First-principles data

We ran HSE on a zirconium vacancy (VZr) in monoclinic ZrO$_{2}$ (net spin 0 μB at charge -2 and 1 μB at charge -3, in a metastable form at charge -2) (remark: one charge is never the lowest (negative U); one vibration describes it poorly; the host also self-traps holes; such barriers missed their lab check, and real ones can be far lower) and found that its classical hole trapping barrier from configuration-coordinate potential energy curves, defect charge -3 before capture is 0.14 eV. When the gas-phase DEA reaction SO$_{2}$H$_{2}$ + e⁻ → HSO$_{2}$ + H⁻ is calculated with r²SCAN-D4//ωB97X-D3(BJ) (remark: not checked against measurements), the thermochemical threshold at 0 K is 2.09 eV. When the V_Zr–F complex in ZrN in No. 225 (F next to 3 Zr and 4 N) is calculated with r²SCAN, the F vibrational energy ħω (lowest of three modes, frozen host lattice) is 40 meV, the F vibrational energy ħω (middle of three modes, frozen host lattice) is 58 meV and the highest of the three localised-mode energies of fluorine (frozen host) is 58 meV. We ran HISS on an aluminum vacancy (VAl) in α-Al$_{2}$O$_{3}$ (net spin 3 μB at charge +2 and 2 μB at charge +1) (remark: the same atoms are lower as another defect; this method missed its lab check) and found that its ε(2+/+) − E$_{v}$ is 1.23 eV and its E$_{c}$ − ε(2+/+) is 8.22 eV. When La2Ir3Ge5 in Ibam (r2SCAN structure, axes c < a < b) is calculated with GGA-PBEsol, the areal ballistic conductance for transport normal to the (111) plane is 0.243 ×10¹⁵ S/m². When a free-standing (210) film of 8 cation layers cut from antipolar orthorhombic (Pbca) HfO2 (indexed on a 10.0 × 5.2 × 5.0 Å cell, bare) is calculated with r²SCAN+rVV10 (remark: not checked against measurements), the surface stress along the 5.04 Å cell edge (tensile positive) is -2.89 N/m, the in-plane surface stress normal to the 5.04 Å lattice vector (positive = tensile) is 0.80 N/m and the absolute in-plane shear surface stress parallel to the 5.04 Å cell edge is 0.00 N/m. When water-induced Si-C bond scission in the Si(OH)$_{2}$F-CH$_{2}$SiH$_{3}$ cluster model of SiC or SiCO in aqueous solution (3 further explicit waters, in pure water, associative path) is calculated with ωB97M-V/SMD//B3LYP-D4 (remark: this method missed its lab check), the ΔE$_{elec}$ of the reactant complex vs. separated reactants is -41.7 kJ/mol, the ΔE$_{elec}$ of TS1 (Si–O formation, 3 H transfers) vs. separated reactants is 27.4 kJ/mol, the electronic energy of INT (adduct) relative to infinitely separated reactants is 15.3 kJ/mol, the TS2 electronic energy referenced to the free reactants (Si-C bond-breaking step involving 3 H transfers) is 124.2 kJ/mol and the electronic energy of the product complex relative to the isolated reactants is -111.8 kJ/mol. When decohesion at a (111) layer of interstitial fluorine atoms in Al in No. 225 (3.63 F per nm² or 1 per 4 primitive cells of the plane, neutral cell, cut between atomic planes 2.30 Å apart) is calculated with PBEsol on rescaled r²SCAN geometries (remark: not checked against measurements), the change in work of separation per F solute atom vs. the undoped crystal, without surface relaxation is -1.44 eV, the ideal cleavage strength (rigid separation, estimated at the opening where the r2SCAN stress peaks) is 6.52 GPa and the relative change in maximum cleavage stress with respect to the pristine crystal, estimated at the separation where the r²SCAN traction peaks is -46.3 %. We ran r²SCAN+rVV10 on the reaction SnI* + 3 F* → Sn vacancy + SnF3I(g) at a top Sn atom (originally bonded to 6 F) on (001) SnF$_{4}$ (1.65 nm² cell) (remark: not checked against measurements) and found that its ΔE$_{des}$ of the etch product is 4.44 eV. We ran LAK on r²SCAN geometries on an O atom (bonded to 2 In and 2 Zn; 3.65 Å from the defect) at interstitial H (charge +1; as a hydroxyl; nearest metals In at 2.7 Å, Zn at 2.8 Å, In at 2.8 Å, In at 3.1 Å and In at 3.1 Å) in a-InGaZnO$_{4}$ cooled at a rate of 270 × 10¹² K/s (remark: such values missed their lab check; a learned potential made the glass; includes a lasting rearrangement of the glass; the sign means little, as η is near 1) and found that its nuclear quadrupole coupling constant C_Q of ¹⁷O is 3.33 MHz. We ran scalar-relativistic PBE0 on a two-atom system of uncharged Mo and Re in free space (lowest electronic state found, relative to the separate atoms) (remark: not checked against measurements) and found that its energy relative to the separated atoms at R = 0.8 Å is 631.7 eV, its energy relative to the separated atoms at R = 0.9 Å is 371.7 eV and its energy relative to the separated atoms at R = 1 Å is 220.1 eV. When the tetragonal polymorph of Hf$_{0.5}$Zr$_{0.5}$O$_{2}$ (P42/nmc) with germanium replacing 6.25% of the host cations (clamped to the polar phase's (111) plane at +3% biaxial strain, in its own lowest orientation, one quasi-random Hf15Zr15Ge2O64 cell) is calculated with r²SCAN+rVV10 (remark: the tetragonal cell is distorted, and is tetragonal only on average), the Ge effective coordination number is 4.0, the mean bond length around Ge is 1.795 Å, the Hf effective coordination number is 6.2, the mean bond length around Hf is 2.119 Å, the Zr effective coordination number is 6.5 and the mean bond length around Zr is 2.150 Å. When w-Al$_{0.67}$Sc$_{0.33}$N:Ga with Ga at 33.3% of cation sites (stress-free, one quasi-random Sc16Al16Ga16N48 cell) is calculated with GGA-PBEsol, the a lattice parameter is 3.280 Å and the cell parameter c is 5.099 Å. We ran LDA on r²SCAN+rVV10 geometries on a free-standing (110) slab of tetragonal (P42/nmc) Hf$_{0.5}$Zr$_{0.5}$O$_{2}$ with 2 cation layers (indexed on a 3.6 × 3.6 × 5.2 Å cell, Hf and Zr in alternate planes, with 2 × (O replaced by 2 F) on each face per 26 Å² cell) (remark: not checked against measurements; the film left that phase as it relaxed, and what it became depends on the search; the bare film was held to its symmetry) and found that its E(products) − E(reactants) per O replaced by 2 F when the clean slab reacts with HF and liberates H$_{2}$O is -3.898 eV. When *Al(CH3)2 + *RuCl4 → *Al(CH3)2Cl + *RuCl3 on Al-terminated RuAl(100) is calculated with optB88-vdW//rev-vdW-DF2 (remark: this method puts whole depositions too far uphill; a bond is so stretched that an adsorbate may be little more than its pieces), the surface reaction energy ΔE, each adsorbate in its own cell is -0.80 eV. When a single Pt-for-Rh substitution 2.3 Å under the mixed Al–Rh termination of RhAl(110) is calculated with r²SCAN+rVV10 on rescaled rev-vdW-DF2 geometries (remark: the same calculation in rev-vdW-DF2 missed its lab check on pure metals), the energy to replace one rhodium atom with platinum using the elemental solids as reservoirs is 0.10 eV and the energy of the impurity at this site relative to the same kind of site 4.3 Å deep (negative means more stable here) is -0.21 eV.